Computed values

| Compound | System | Functional | Work function φ [eV] |
|---|---|---|---|
| Ge₄H | isolated sheet, with Cl for the outermost H | LDA | 5.7 |